DFT results

anatase TiO2 in I41/amd, N on O's site next to N on O's site, charge -1, spin 1/2, about C1 symmetry, nucleus: Ti with 5 O at 1.92 to 2.00 Å and 1 N at 1.97 Å, 1.97 Å from the atom with the most spin
functional: HSE06
remark: this charge is never the stable one; the sign means little, as η is near 1
quadrupole coupling eQVzz/h of ⁴⁷Ti: -14.2 MHz
field-gradient asymmetry η: 0.95